First-principles data

PBE+D3(BJ) predicts that orthorhombic Sb2Se3 (Pnma) (-1.5% biaxial strain in the (100) plane) has a first-shell Sb bond distance (max.) of 3.060 Å and an ε_zz (z normal to the (100) plane) of 1.575 %.